Task: estimate the r²SCAN+rVV10 result for NdTiTe3 (No. 11).
Answer: theoretical density 6.57 g/cm3, decomposition energy ΔEd (compound minus competing phases) 93 meV/atom and DOS at EF 0.17 per eV per atom

Q: What does r²SCAN+U+rVV10 give for Tutton salt Tl2Mn(SO4)2·6H2O?
A: The theoretical density is 3.80 g/cm3 and the decomposition energy ΔEd (compound minus competing phases) is -2 meV/atom.
Measurements on Tl2Mn(SO4)2·6H2O (P21/c) find a density of 3.685 g/cm³ (Tutton salt (schönite type), single crystal, 293 K).

Q: What does r2SCAN give for TaVMn2 (No. 225)?
A: The theoretical density is 10.98 g/cm3, the decomposition energy ΔEd (compound minus competing phases) is 91 meV/atom, the cohesive energy is 4.86 eV atom⁻¹ and the DOS at EF is 0.27 per eV per atom.

Q: What does r²SCAN+rVV10 give for alpha-GeS?
A: The theoretical density is 4.12 g/cm3, the decomposition energy ΔEd (compound minus competing phases) is 20 meV/atom and the cohesive energy is 3.85 eV atom⁻¹.
When it is measured, the density is 4.24 g/cm³ (single crystal, 298 K) and the cohesive energy is 715 kJ/mol (heats of formation).

Task: estimate the r²SCAN+rVV10 result for Al(SCN)3 (P-31m).
Answer: theoretical density 2.13 g/cm3, decomposition energy ΔEd (compound minus competing phases) 293 meV/atom and cohesive energy 5.09 eV atom⁻¹

Q: What does r2SCAN give for Os3IrB4 (No. 187) (nonmagnetic calculation)?
A: The theoretical density is 16.09 g/cm3, the cohesive energy is 7.27 eV atom⁻¹ and the DOS at EF is 0.25 per eV per atom.

Q: What does r²SCAN+rVV10 give for V2OS3 (C2/m)?
A: The theoretical density is 3.69 g/cm3, the decomposition energy ΔEd (compound minus competing phases) is 70 meV/atom, the cohesive energy is 5.06 eV atom⁻¹ and the DOS at EF is 0.17 per eV per atom.

Task: estimate the r²SCAN+D4 result for Te (R-3m).
Answer: theoretical density 6.63 g/cm3 and DOS at EF 0.541 per eV per atom
In experiments on Te (hexagonal (trigonal symmetry), P3121), the density is 6.24 g/cm³ (298 K).

Task: estimate the r²SCAN+U+rVV10 result for NiZrSnO6 (No. 149).
Answer: theoretical density 6.11 g/cm3

Task: estimate the r²SCAN+U+rVV10 result for YFeAsO6 (No. 1).
Answer: theoretical density 4.98 g/cm3 and decomposition energy ΔEd (compound minus competing phases) 69 meV/atom

Q: What does r²SCAN+rVV10 give for HfOsTe (No. 216)?
A: The theoretical density is 13.32 g/cm3, the decomposition energy ΔEd (compound minus competing phases) is 290 meV/atom, the cohesive energy is 6.39 eV atom⁻¹ and the DOS at EF is 0.01 per eV per atom.

Task: estimate the r²SCAN+rVV10 result for PtGa2SiS6 (No. 15).
Answer: theoretical density 4.16 g/cm3, decomposition energy ΔEd (compound minus competing phases) 60 meV/atom and cohesive energy 4.22 eV atom⁻¹

Task: estimate the r2SCAN result for Mg3Fe4Pd6ZnAl6 (Pmmm).
Answer: theoretical density 6.89 g/cm3, decomposition energy ΔEd (compound minus competing phases) 78 meV/atom, cohesive energy 4.11 eV atom⁻¹ and DOS at EF 0.29 per eV per atom

Task: estimate the r2SCAN result for CaCoN (No. 131).
Answer: theoretical density 4.20 g/cm3, decomposition energy ΔEd (compound minus competing phases) -21 meV/atom and cohesive energy 4.58 eV atom⁻¹

Task: estimate the r2SCAN result for ZrMo2N4 (No. 71).
Answer: theoretical density 7.52 g/cm3, decomposition energy ΔEd (compound minus competing phases) 149 meV/atom, cohesive energy 5.99 eV atom⁻¹ and DOS at EF 0.36 per eV per atom

Q: What does r²SCAN+rVV10 give for Co2Au2Se5 (No. 194)?
A: The theoretical density is 8.86 g/cm3, the decomposition energy ΔEd (compound minus competing phases) is 150 meV/atom, the cohesive energy is 3.57 eV atom⁻¹ and the DOS at EF is 0.53 per eV per atom.